Simulation summary

GGA-PBE gives the (0001) facet of gallium(III) phosphide (GaP) (R-3m) (19.3 Å thick film) a mean NN distance of 2.325 Å, a separation of the film's two opposite outermost atomic planes of 16.93 Å and a minimum nearest-neighbour distance of 2.227 Å.